compound; case; method; remark; result
amorphous Al2O3 with 7.2 OH per nm²; "tricarbonyl(cycloheptatriene)molybdenum adsorbed on a full inhibitor layer of butylphosphonic acid (bound by BuPO3H2 + OH* → PC4H10O3* + H2O; 5.4 per nm²), 1.11 nm² cell"; transition-state theory on rev-vdW-DF2//r²SCAN+rVV10; "not checked against measurements; one patch of a glass that a learned potential made; the reference layer relaxed to a lower form; the slab has a lower form; with estimated vibrations"; "Arrhenius activation energy of molecular desorption (250 °C) 0.54 eV; log10 of the rate constant of molecular desorption in s⁻¹ (150 °C) 11.5; log10 of the rate constant of molecular desorption in s⁻¹ (250 °C) 12.8"
bare Ru(0001); "RuO4 adsorbed on a full inhibitor layer of isopropanol (bound by iPrOH → C3H7O* + ½ H2; 3.8 per nm²), 1.57 nm² cell"; transition-state theory on rev-vdW-DF2//r²SCAN+rVV10; "not checked against measurements; the inhibitors move aside, over an unknown barrier; with estimated vibrations"; "Arrhenius activation energy of molecular desorption (250 °C) 3.99 eV; log10 of the rate constant of molecular desorption in s⁻¹ (150 °C) -30.3; log10 of the rate constant of molecular desorption in s⁻¹ (250 °C) -21.2; log10 of the rate constant of molecular desorption in s⁻¹ (350 °C) -15.1"
NH2/NH-terminated amorphous Si3N4 (4.3 NH2/nm², 4.3 NH/nm²); "RuO4 adsorbed on a full inhibitor layer of hexafluoroacetylacetone (enol) (bound by Hhfac + NH2* → C5HO2F6* + NH3; 1.7 per nm²), less one molecule per cell,, 1.16 nm² periodic slab model"; transition-state theory on HSE06-D3(BJ)//r²SCAN+rVV10; "not checked against measurements; one patch of a glass that a learned potential made; the slab has a lower form; with estimated vibrations"; "Arrhenius activation energy of molecular desorption (250 °C) 0.54 eV; log10 of the rate constant of molecular desorption in s⁻¹ (150 °C) 8.9; log10 of the rate constant of molecular desorption in s⁻¹ (250 °C) 10.2; log10 of the rate constant of molecular desorption in s⁻¹ (350 °C) 11.0"
methylated amorphous SiO2 with 2.8 Si-CH3/nm² and 1.4 OH/nm² (model of SiOCH); "bis(ethylcyclopentadienyl)ruthenium adsorbed on a full inhibitor layer of (diethylamino)trimethylsilane (bound by SiMe3(NEt2) + H* → SiC3H9* + C4H11N; 0.7 per nm²), 1.45 nm² periodic slab model"; transition-state theory on r²SCAN+rVV10; "not checked against measurements; one patch of a glass that a learned potential made; the slab may have a lower form; with estimated vibrations"; "Arrhenius activation energy of molecular desorption (250 °C) 0.64 eV; log10 of the prefactor of molecular desorption in s⁻¹ (250 °C) 18.2; log10 of the rate constant of molecular desorption in s⁻¹ (150 °C) 10.5; log10 of the rate constant of molecular desorption in s⁻¹ (250 °C) 12.0; log10 of the rate constant of molecular desorption in s⁻¹ (350 °C) 13.0"
wurtzite CoO(0001) with 5.7 bridging OH per nm² (a model of cobalt's native oxide); butylphosphonic acid adsorbed, 1.40 nm² cell; transition-state theory on HSE06-D3(BJ)//r²SCAN+rVV10; not checked against measurements; "Arrhenius activation energy of molecular desorption (250 °C) 2.18 eV; log10 of the rate constant of molecular desorption in s⁻¹ (150 °C) -5.0; log10 of the rate constant of molecular desorption in s⁻¹ (250 °C) 0.0; log10 of the rate constant of molecular desorption in s⁻¹ (350 °C) 3.3; log10 of the rate constant of molecular desorption in s⁻¹ (450 °C) 5.7"
Cu2O(100) with 5.6 bridging OH per nm² (a model of copper's native oxide); "bis(ethylcyclopentadienyl)ruthenium adsorbed on a full inhibitor layer of bis(dimethylamino)dimethylsilane (bound by SiMe2(NMe2)2 + H* → SiC4H12N* + C2H7N; 1.4 per nm²), less one molecule per cell,, 1.43 nm² cell"; transition-state theory on rev-vdW-DF2//r²SCAN+rVV10; "not checked against measurements; with estimated vibrations"; "Arrhenius activation energy of molecular desorption (250 °C) 0.94 eV; log10 of the rate constant of molecular desorption in s⁻¹ (150 °C) 7.1; log10 of the rate constant of molecular desorption in s⁻¹ (250 °C) 9.2; log10 of the rate constant of molecular desorption in s⁻¹ (350 °C) 10.7"
bare tetragonal W2N(001), of the β-Mo2N type; H2 adsorbed, 1.46 nm² periodic slab model; transition-state theory on r²SCAN+rVV10; "not checked against measurements; the adsorbed molecule has a nearly broken bond; the slab has a lower form"; "Arrhenius activation energy of molecular desorption (250 °C) 0.76 eV; log10 of the prefactor of molecular desorption in s⁻¹ (250 °C) 15.5; log10 of the rate constant of molecular desorption in s⁻¹ (150 °C) 6.4; log10 of the rate constant of molecular desorption in s⁻¹ (250 °C) 8.1; log10 of the rate constant of molecular desorption in s⁻¹ (350 °C) 9.3; log10 of the rate constant of molecular desorption in s⁻¹ (450 °C) 10.2"
amorphous Si2N2O surface terminated with 1.7 NH2, 3.4 OH and 3.4 NH groups per nm²; PCl3 adsorbed, 1.18 nm² periodic slab model; transition-state theory on rev-vdW-DF2//r²SCAN+rVV10; "not checked against measurements; one patch of a glass that a learned potential made; the slab has a lower form"; "Arrhenius activation energy of molecular desorption (250 °C) 0.40 eV; log10 of the rate constant of molecular desorption in s⁻¹ (150 °C) 11.4; log10 of the rate constant of molecular desorption in s⁻¹ (250 °C) 12.3; log10 of the rate constant of molecular desorption in s⁻¹ (350 °C) 12.9"
TiN (100), bare; "MoO2Cl2 adsorbed on a full inhibitor layer of pyridine (bound by pyridine → C5H4N* + ½ H2; 4.5 per nm²), 1.78 nm² periodic slab model"; transition-state theory on r²SCAN+rVV10; "not checked against measurements; the adsorbed precursor is ionized, so this holds only at about one per cell; with estimated vibrations"; "Arrhenius activation energy of molecular desorption (400 °C) 1.07 eV; log10 of the prefactor of molecular desorption in s⁻¹ (400 °C) 16.4; log10 of the rate constant of molecular desorption in s⁻¹ (250 °C) 6.1; log10 of the rate constant of molecular desorption in s⁻¹ (400 °C) 8.5; log10 of the rate constant of molecular desorption in s⁻¹ (550 °C) 9.9"
a-WO3 with 4.1 OH/nm² (W native oxide model); "tetrakis(dimethylamido)hafnium adsorbed on a full inhibitor layer of acetic acid (bound by AcOH + OH* → C2H3O2* + H2O; 3.4 per nm²), less one molecule per cell,, 1.46 nm² periodic slab model"; transition-state theory on optB88-vdW//r²SCAN+rVV10; "not checked against measurements; one patch of a glass that a learned potential made; with estimated vibrations"; "Arrhenius activation energy of molecular desorption (250 °C) 1.61 eV; log10 of the rate constant of molecular desorption in s⁻¹ (150 °C) 3.3; log10 of the rate constant of molecular desorption in s⁻¹ (250 °C) 6.9; log10 of the rate constant of molecular desorption in s⁻¹ (350 °C) 9.4"
clean Mo(110); "tetrakis(dimethylamido)molybdenum adsorbed on a full inhibitor layer of (dimethylamino)trimethylsilane (bound by SiMe3(NMe2) → SiC5H14N* + ½ H2; 2.0 per nm²), less one molecule per cell,, 1.54 nm² periodic slab model"; transition-state theory on optB88-vdW//r²SCAN+rVV10; "not checked against measurements; with estimated vibrations"; "Arrhenius activation energy of molecular desorption (250 °C) 2.82 eV; log10 of the rate constant of molecular desorption in s⁻¹ (150 °C) -11.3; log10 of the rate constant of molecular desorption in s⁻¹ (250 °C) -4.9; log10 of the rate constant of molecular desorption in s⁻¹ (350 °C) -0.5"
amorphous TiO2 with 4.1 OH per nm²; "HfCl4 adsorbed on a full inhibitor layer of trimethoxy(propyl)silane (bound by Si(nPr)(OMe)3 + H* → SiC5H13O2* + CH4O; 2.0 per nm²), less one molecule per cell,, 1.46 nm² cell"; transition-state theory on HSE06-D3(BJ)//r²SCAN+rVV10; "not checked against measurements; one patch of a glass that a learned potential made; with estimated vibrations"; "Arrhenius activation energy of molecular desorption (250 °C) 2.10 eV; log10 of the rate constant of molecular desorption in s⁻¹ (150 °C) -7.1; log10 of the rate constant of molecular desorption in s⁻¹ (250 °C) -2.3; log10 of the rate constant of molecular desorption in s⁻¹ (350 °C) 0.9"
bare W(110); "bis(ethylbenzene)molybdenum adsorbed on a full inhibitor layer of pyridine (bound by pyridine → C5H4N* + ½ H2; 4.7 per nm²), 1.48 nm² cell"; transition-state theory on r²SCAN+rVV10; "not checked against measurements; a structure isn't fully relaxed; with estimated vibrations"; "Arrhenius activation energy of molecular desorption (250 °C) 0.67 eV; log10 of the prefactor of molecular desorption in s⁻¹ (250 °C) 18.4; log10 of the rate constant of molecular desorption in s⁻¹ (150 °C) 10.5; log10 of the rate constant of molecular desorption in s⁻¹ (250 °C) 12.0; log10 of the rate constant of molecular desorption in s⁻¹ (350 °C) 13.1"
amorphous HfO2 film surface with an areal OH density of 6.7/nm²; "bis(ethylcyclopentadienyl)ruthenium adsorbed on a full inhibitor layer of aniline (bound by aniline + OH* → C6H6N* + H2O; 4.2 per nm²), 1.19 nm² periodic slab model"; transition-state theory on r²SCAN+rVV10; "not checked against measurements; one patch of a glass that a learned potential made; with estimated vibrations"; "Arrhenius activation energy of molecular desorption (250 °C) 0.67 eV; log10 of the prefactor of molecular desorption in s⁻¹ (250 °C) 18.2; log10 of the rate constant of molecular desorption in s⁻¹ (150 °C) 10.3; log10 of the rate constant of molecular desorption in s⁻¹ (250 °C) 11.8; log10 of the rate constant of molecular desorption in s⁻¹ (350 °C) 12.8"
adsorbate-free Si0.5Ge0.5(100) with p(2×2) dimer buckling; SiH2Cl2 adsorbed, 1.22 nm² periodic slab model; transition-state theory on r²SCAN+rVV10; "not checked against measurements; a lower, reacted state exists; one random arrangement of the alloy"; "Arrhenius activation energy of molecular desorption (250 °C) 0.35 eV; log10 of the prefactor of molecular desorption in s⁻¹ (250 °C) 15.7; log10 of the rate constant of molecular desorption in s⁻¹ (150 °C) 11.6; log10 of the rate constant of molecular desorption in s⁻¹ (250 °C) 12.4; log10 of the rate constant of molecular desorption in s⁻¹ (350 °C) 12.9"
disordered RuO2 layer on Ru(0001), with 3.8 OH per nm² (a model of ruthenium's native oxide); "tricarbonyl(trimethylenemethane)ruthenium adsorbed on a full inhibitor layer of bis(dimethylamino)dimethylsilane (bound by SiMe2(NMe2)2 + H* → SiC4H12N* + C2H7N; 1.9 per nm²), less one molecule per cell,, 1.57 nm² cell"; transition-state theory on optB88-vdW//r²SCAN+rVV10; "not checked against measurements; its electronic state is in doubt; one patch of a glass that a learned potential made; with estimated vibrations"; "Arrhenius activation energy of molecular desorption (250 °C) 0.88 eV; log10 of the rate constant of molecular desorption in s⁻¹ (150 °C) 7.0; log10 of the rate constant of molecular desorption in s⁻¹ (250 °C) 9.1; log10 of the rate constant of molecular desorption in s⁻¹ (350 °C) 10.4"
p(2×2) asymmetric-dimer structure of clean Si(100); (tert-butyl)phosphine adsorbed, 1.18 nm² periodic slab model; transition-state theory on HSE06-D3(BJ)//r²SCAN+rVV10; not checked against measurements; "Arrhenius activation energy of molecular desorption (250 °C) 1.87 eV; log10 of the rate constant of molecular desorption in s⁻¹ (150 °C) -5.1; log10 of the rate constant of molecular desorption in s⁻¹ (250 °C) -0.8; log10 of the rate constant of molecular desorption in s⁻¹ (350 °C) 2.1; log10 of the rate constant of molecular desorption in s⁻¹ (450 °C) 4.2"
bare C54-TiSi2(001); bis(2,4-dimethylpentadienyl)ruthenium adsorbed, 1.57 nm² cell; transition-state theory on rev-vdW-DF2//r²SCAN+rVV10; "not checked against measurements; crowded by its periodic images; includes a rearrangement of the surface; the adsorbed molecule has a nearly broken bond; the slab has a lower form"; "Arrhenius activation energy of molecular desorption (250 °C) 3.52 eV; log10 of the rate constant of molecular desorption in s⁻¹ (150 °C) -23.5; log10 of the rate constant of molecular desorption in s⁻¹ (250 °C) -15.4; log10 of the rate constant of molecular desorption in s⁻¹ (350 °C) -10.0; log10 of the rate constant of molecular desorption in s⁻¹ (450 °C) -6.1"